Ca2ZrTiO6 (No. 123) was studied in SevenNet-0 (machine-learned potential), where its volume equals 13.2 Å³/atom.